β-tin nitride [P63/m], (0001) surface plane, film thickness 8.6 Å
functional: DFT-PBEsol
E_vac − E_CBM: 5.74 eV